Compound  Space group  Case  Functional  Remark  Result  experiment
cubic Sn3P4  P-43m  -  vdW-DF3-opt2  -  reciprocal of the direction-averaged inverse hole effective mass 0.396 m_0  -
monoclinic C2H4N2NiSe4  P21/c  -  r²SCAN+rVV10  doubtful  reciprocal of the direction-averaged inverse hole effective mass 3.544 m_0  -
Cs2SrSnGeSe4  Cm  -  PBEsol  -  reciprocal of the direction-averaged inverse hole effective mass 0.484 m_0  -
tetragonal Mg2Na2AsP  P-4m2  -  PBEsol+D3  -  reciprocal of the direction-averaged inverse hole effective mass 0.287 m_0  -
monoclinic SnTi2Ca2O8  C2/m  -3% strain applied along the [001] axis  r2SCAN  doubtful  reciprocal of the direction-averaged inverse hole effective mass 2.635 m_0  -
monoclinic C2H8N6NiS2  P21/c  under 1 GPa pressure  r²SCAN+rVV10  doubtful  reciprocal of the direction-averaged inverse hole effective mass 4.317 m_0  -
orthorhombic HfZrO4  Pmmm  -  PBEsol  -  reciprocal of the direction-averaged inverse hole effective mass 1.948 m_0  -
tetragonal In2Ba3O6  I4/mmm  -1.5% strain applied along the [100] axis  r2SCAN  -  reciprocal of the direction-averaged inverse hole effective mass 0.934 m_0; elastic strain energy 0.838 meV/atom; stress along the uniaxial loading direction (positive for tension) -0.941 GPa  -
trigonal ZrP2O6H2  P-3m1  under biaxial strain of -1.6% in the (0001) plane  LDA  doubtful  reciprocal of the direction-averaged inverse hole effective mass 1.804 m_0  -
rhombohedral BiAg2LiCl6  R3  -  WC  doubtful  reciprocal of the direction-averaged inverse hole effective mass 1.999 m_0  -
tetragonal WO3  P-421m  -  LAK  doubtful  reciprocal of the direction-averaged inverse hole effective mass 1.661 m_0  -
orthorhombic C2Cl4N3P  Cmcm  under 1 GPa pressure  LDA  -  reciprocal of the direction-averaged inverse hole effective mass 1.218 m_0  -
C10H6Ga2F4N4  C2/m  +3% uniaxial strain along [001], other dimensions held  r²SCAN+rVV10  doubtful  reciprocal of the direction-averaged inverse hole effective mass 3.078 m_0  -
monoclinic ZrHfS3Se  Pm  -  LDA  -  reciprocal of the direction-averaged inverse hole effective mass 0.426 m_0  -
cubic AgBC4N4  P-43m  +1.6% uniaxial deformation along [001], cell otherwise fixed  r2SCAN  doubtful  reciprocal of the direction-averaged inverse hole effective mass 4.781 m_0  -
triclinic C16H14IN3S2  P1  -  r²SCAN+D3(BJ)  doubtful  reciprocal of the direction-averaged inverse hole effective mass 8.083 m_0  -
monoclinic Al2Te2ClBr  Cm  -  r²SCAN+D3(BJ)  -  reciprocal of the direction-averaged inverse hole effective mass 0.467 m_0  -
tetragonal Cu2Sc2Ba3O5S2  I4/mmm  under biaxial strain of -1% in the (110) plane  PBEsol  -  reciprocal of the direction-averaged inverse hole effective mass 1.094 m_0; elastic strain energy 2.015 meV/atom; average in-plane stress (σ_xx + σ_yy)/2 (tensile > 0) -1.825 GPa  -
orthorhombic Mg8SeTe7  Fmm2  under biaxial strain of +0.75% in the (100) plane  PBEsol  -  reciprocal of the direction-averaged inverse hole effective mass 0.710 m_0; elastic strain energy 0.642 meV/atom; average in-plane stress (σ_xx + σ_yy)/2 (tensile > 0) 0.440 GPa  -
orthorhombic AlAsO4  C2221  under biaxial strain of -1% in the (001) plane  HLE16  -  reciprocal of the direction-averaged inverse hole effective mass 3.372 m_0  -
2H-Si  -  applied [11-20]–[0001] shear of +2.25%  vdW-DF3-opt1  -  reciprocal of the direction-averaged inverse hole effective mass 0.266 m_0; elastic strain energy 1.516 meV/atom; τ 1.070 GPa  unstrained Si (phase not stated): hole mass = 0.16 m_e (lowest hole mass)
triclinic C4H8N3O4As  P1  -  rVV10  doubtful: two programs disagree under rVV10  reciprocal of the direction-averaged inverse hole effective mass 4.725 m_0  -
trigonal PtSnTiS6  P-31c  -  r²SCAN+rVV10  -  reciprocal of the direction-averaged inverse hole effective mass 1.048 m_0  -
monoclinic C2H6Zn  P21/c  under 2 GPa pressure  HSE12  doubtful  reciprocal of the direction-averaged inverse hole effective mass 1.869 m_0  -